Simulation summary

the decomposition of surface-bound MoO2Cl2 to surface-bound MoO2Cl and Cl on Mo(110) with 7.1 coadsorbed CH3 per nm² (slab cell with a surface area of 1.12 nm²) was studied in r2SCAN+rVV10//rev-vdW-DF2 (remark: the same calculation in rev-vdW-DF2 missed its lab check on clean surfaces' barriers; the layer rearranges into a higher form than its reference, and a lower one may exist), where its activation barrier relative to the adsorbed reactant equals 0.19 eV, its energy of the activated complex relative to the reactant in the gas phase equals -3.17 eV and its change in apparent activation energy relative to the clean surface, both measured from the gas phase equals 1.88 eV. Within RPBE//r2SCAN+rVV10, the removal of one surface atom as RuF(g) on (2×2)-O/Ru(0001) (1/4 ML O, hcp) with an additional 4.0 F nm⁻² adsorbed (1.01 nm² slab cell) (remark: not checked against measurements; an upper bound) is found to have a ΔE_rem (minimum over sites found, any ligands supplied by the surface) of 6.06 eV. A Zn atom (neighbours O at 1.88, 1.89, 1.97 and 2.13 Å; nearest metal Ga at 2.92 Å; 4.53 Å from the defect) at an O vacancy (charge +1; the missing O was bonded to 1 Ga and 2 Zn; nearest metals Zn at 1.8 Å, Ga at 1.8 Å, Zn at 2.3 Å, Zn at 2.6 Å and Zn at 3.2 Å) in InGaZnO4 (amorphous) was studied in r2SCAN meta-GGA (remark: a learned potential made the glass; it may ionize in a larger cell; this form is never the stable one in HSE06), where its integrated s spin density within the atom's PAW sphere equals 0.004 electrons, its p component of the local spin magnetization in the PAW sphere equals 0.003 electrons and its d spin density integrated over the atom's PAW sphere equals 0.001 electrons. Within ωB97M-V without VV10//ωB97X-D3(BJ), gaseous SbHMe (name: hydrido(methyl)antimony) (remark: not checked against measurements) is found to have an isotropic static electronic polarizability of 8.83 Å³. the electron-induced dipolar dissociation of gaseous VS2 into S⁻ and VS⁺ was studied in r2SCAN-D4//ωB97X-D3(BJ) (remark: not checked against measurements), where its reaction threshold energy from thermochemistry at 0 K equals 9.96 eV. Within rev-vdW-DF2//r2SCAN+rVV10, the reaction HfCp(NMe2)3 → C11H22HfN3* + H* (by C-H scission; HfCp(NMe2)3 = (cyclopentadienyl)tris(dimethylamido)hafnium) at a full inhibitor layer of 3-hexyne (bound by hexyne → C6H9* + ½ H2; 2.7 per nm²) on bare Cu(111) surface (in-plane cell area 1.48 nm²) (remark: not checked against measurements; a product has no bond to the surface, and might desorb; the inhibitors move aside, over an unknown barrier) is found to have a reaction energy from the separated reactants to the adsorbed products of 0.79 eV. the reaction Rh(MeCp)(chd)* + O* → Rh(cyclo[CH2CHCHCHCHCH])(MeCp)* + OH* on Rh(211) (chd: 1,3-cyclohexadiene) was studied in harmonic transition-state theory on r2SCAN+rVV10//rev-vdW-DF2 (remark: the same calculation in rev-vdW-DF2 missed its lab check on barriers; the slab's lower magnetic state isn't used), where its base-10 logarithm of the per-site forward rate constant in s⁻¹ at 200 °C and unit coverages equals 0.3, its base-10 logarithm of the per-site forward rate constant in s⁻¹ at 300 °C and unit coverages equals 2.6 and its base-10 logarithm of the per-site forward rate constant in s⁻¹ at 400 °C and unit coverages equals 4.2. A15 Nb3Si (r2SCAN-relaxed structure) was studied in r2SCAN meta-GGA (remark: the lattice has imaginary phonons at 295 K in one or more functionals), where its G/A (ballistic) across (001) equals 0.749 ×10¹⁵ S/m², its G/A (ballistic) across (110) equals 0.804 ×10¹⁵ S/m² and its G/A (ballistic) across (111) equals 0.824 ×10¹⁵ S/m². the gas-phase ion-pair formation e⁻ + ZrMeF3 → ZrMeF2⁺ + F⁻ + e⁻ was studied in ωB97M-V//ωB97X-D3(BJ) (remark: not checked against measurements), where its reaction threshold energy from thermochemistry at 0 K equals 10.77 eV. Within rev-vdW-DF2, SiI2OC(CH3)(CHC(CH3)(O))* → SiIOC(CH3)(CHC(CH3)(O))* + I* on Si-terminated CoSi2(111) (remark: this method missed its lab check) is found to have an activation barrier relative to the adsorbed reactant of 0.04 eV. adsorbed CH2F2 on β-Si3N4(0001) with surface densities of 6.0 nm⁻² NH2 and 6.0 nm⁻² NH (associative (non-dissociative) adsorption at 0.67 nm⁻²) was studied in HSE06-D3//r2SCAN+rVV10 (remark: not checked against measurements), where its adsorption energy, defined as E(adsorbate/surface) − E(surface) − E(free adsorbate) equals -0.33 eV. Within ωB97X-D3(BJ), the ligand-exchange channel leading from Si(CH3)3(N(CH3)2) + BH3 to SiH(CH3)2(N(CH3)2) + BH2CH3 in the gas phase is found to have a distance between the newly bonded Si and H atoms in the first product of 1.49 angstrom, a MBO(Si–H) for the new bond in the first product of 0.94, a Hirshfeld charge q(Si) in the first product of 0.39 e, a d(B–C) of the new bond in the second product of 1.56 angstrom, a Mayer's bond order for the new boron-carbon bond in the second-listed product of 1.16 and a Hirshfeld charge on B in the second product of 0.18 e. Within HSE06 ΔSCF on r2SCAN geometries, the (Mg_C–C_i) defect complex in diamond (carbon) (charge -2, atom: C with 3 C at 1.33 to 1.39 Å, bonded to the defect's own C) (remark: such values missed their lab check) is found to have a ΔEB(C 1s) relative to the perfect crystal of -6.61 eV. Within DD-PBE0 + transition-state theory with r2SCAN prefactors, amorphous indium zinc oxide (In:Zn = 1:1 in atomic ratio) with interstitial hydrogen (simulation cell of 162 atoms, sample ID 2) (remark: a learned potential made the glass; the activation energy is too high, to judge by measurements) is found to have a log10 diffusion coefficient (cm²/s) of the defect with charge +1 at T = 100 °C of -17.2, a log10 diffusion coefficient (cm²/s) of the defect with charge +1 at T = 200 °C of -14.0, a log10 diffusion coefficient (cm²/s) of the defect with charge +1 at T = 300 °C of -11.9 and a log10 diffusion coefficient (cm²/s) of the defect with charge +1 at T = 400 °C of -10.5. A Ga atom (bonded to 4 O; 3.45 Å from the defect) at an O vacancy holding two H (charge 0; as two H on metals; the missing O was bonded to 1 Ga and 3 Zn; nearest metals Zn at 2.0 Å, Zn at 2.1 Å, Ga at 2.6 Å, Zn at 2.8 Å and Zn at 3.3 Å) in a-InGaZnO (In:Ga:Zn = 1:3:6) was studied in r2SCAN meta-GGA (remark: not checked against measurements; a learned potential made the glass; with the core hole its sign may differ), where its initial-state chemical shift of the Ga 1s binding energy from its mean in the defect-free film equals -0.55 eV and its change in the atom's initial-state Ga 1s binding energy on introducing the defect equals -0.29 eV. a free-standing (-111) film of 3 cation layers cut from monoclinic (P21/c) Hf0.5Zr0.5O2 (Hf and Zr in alternate planes, with 4 × (O replaced by 2 F) on each face per 44 Å² cell) was studied in r2SCAN+rVV10 (remark: not checked against measurements), where its surface relaxation of the metal-layer spacing d_1,2 compared with the bulk crystal (first layer outermost, mean of both surfaces) equals 5.5 %. The reaction Si-C + H2 → Si-H + H-C of one molecule with one Si-C bond in hydrogenated amorphous silicon carbonitride (SiCN:H) with 39% H (modelled as Si36N22C28H54) (at the bond with the lowest transition state found) was studied in r2SCAN on r2SCAN+rVV10 geometries (remark: barely checked against measurements; the glass is a bond-switching model; probably about 0.2 eV too low, to judge by coupled cluster on molecules), where its activation energy relative to the molecule's lowest-energy state next to the bond equals 1.87 eV. The P_Al defect in sapphire (alumina) (total magnetic moment 1 μB for q = -3 and 0 μB for q = -4) was studied in HISS (remark: one charge is never the lowest (negative U); an unsure charge correction; such values missed their lab check), where its emission FWHM at 0 K for hole capture in charge state -4 equals 0.68 eV. gaseous IrI4⁺ (singlet, cation of: iridium tetraiodide) was studied in ωB97X-D3(BJ), where its zero point energy (ZPE) equals 0.074 eV, its smallest harmonic wavenumber equals 37 cm⁻¹ and its highest harmonic frequency equals 258 cm⁻¹. An O vacancy (charge +1; the missing O was bonded to 3 Ga; nearest metals Ga at 1.9 Å, Ga at 2.1 Å, Ga at 2.4 Å, Ga at 2.8 Å and Zn at 3.1 Å) in amorphous gallium-zinc oxide (2:1 Ga:Zn) was studied in LAK on r2SCAN geometries (remark: not checked against measurements; a learned potential made the glass; this form is never the stable one in HSE06), where its standard deviation of the full EPR spectrum due to In, Ga and H hyperfine splittings equals 73.5 mT, its standard deviation of the complete electron paramagnetic resonance line shape from hyperfine coupling to all indium, gallium and hydrogen nuclei but the single largest contributor equals 5.1 mT and its fractional spin participation ratio in a supercell of approximately 170 atoms equals 0.041. A Ga atom (neighbours O at 1.88, 1.94, 1.95 and 2.31 Å; nearest metal In at 2.93 Å; 1.95 Å from the defect) with the most spin in its sphere at an O vacancy holding one H (charge 0; as H on metal; the missing O was bonded to 1 In and 2 Ga; nearest metals Ga at 1.9 Å, In at 2.1 Å, Ga at 2.1 Å, Ga at 3.1 Å and Ga at 3.6 Å) in amorphous indium-gallium oxide (1:5 In:Ga) was studied in HSE06 on r2SCAN geometries (remark: not checked against measurements; a learned potential made the glass; this method's Ga and In couplings were 30 to 70% too small in two measured radicals; the isotropic part lacks core polarization; this form is never the stable one in HSE06), where its ⁶⁹Ga isotropic hyperfine coupling constant equals 2272 MHz, its principal ⁶⁹Ga hyperfine coupling constant of smallest magnitude equals 2214 MHz, its principal ⁶⁹Ga HFCC (middle in magnitude) equals 2215 MHz and its principal value of A(⁶⁹Ga) with the largest magnitude equals 2386 MHz. Within RPBE on rescaled r2SCAN geometries, an isolated [100] wire in vacuum, 0.48 nm in diameter, of AlMo3 (Pm-3n, No. 223) (6-atom Al2Mo4 repeat unit) (remark: this method missed its lab check on elements' work functions) is found to have a work function of 3.81 eV. C2H6 bound to the Si-terminated (210) face of TiSi (unit cell with b < c < a) was studied in detailed balance with unit sticking on rev-vdW-DF2 (remark: this method missed its lab check on binding energies), where its base-10 logarithm of the desorption rate constant in s⁻¹ at 200 °C equals 11.4, its base-10 logarithm of the desorption rate constant in s⁻¹ at 300 °C equals 11.9 and its base-10 logarithm of the desorption rate constant in s⁻¹ at 400 °C equals 12.3. Within transition-state theory on optB88-vdW//r2SCAN+rVV10, the reaction Hf(NO3)4 → Hf(NO3)3* + NO3* on hydroxylated m-ZrO2(-111) with 4.5 bridging OH/nm² (1.33 nm² supercell, gas pressure 10 Pa) (remark: r2SCAN+rVV10 missed its lab check on sticking probabilities; a higher saddle may lie on the way; includes a rearrangement of the surface; the adsorbed molecule has a nearly broken bond; the product can fall back, so it assumes a further step that takes 1 s) is found to have a log10 of net reaction events per site per second at 150 °C, disregarding competing reactions of -2.5, a log10 of net reaction events per site per second at 250 °C, disregarding competing reactions of -1.9, a log10 of net reaction events per site per second at 350 °C, disregarding competing reactions of -1.5 and a log10 of net reaction events per site per second at 450 °C, disregarding competing reactions of -1.2.